DFT results

crystal & case & method & remark & infrared intensity (per cell, field normal to the surface) [km/mol] \\
\hline
α-quartz SiO$_2$(10-10) with a vicinal silanol density of 7.6 nm⁻² & band of the O-H stretch of hydrogen-bonded OH bonded to Si (3 modes per cell) at the reacting site before the step O-H* + HfCl4 → O-HfCl3* + HCl, slab model with a cell area of 1.3 nm² & DFT (PBEsol) & not checked against measurements & 2.4 \\